DFT results

At the MACE-MPA-0 (machine-learned potential) level, B3 aluminum arsenide (+0.75% axial strain in the [111] direction) shows a strain energy of 0.501 meV atom⁻¹ and an axial stress under uniaxial loading (tensile positive) of 0.918 GPa.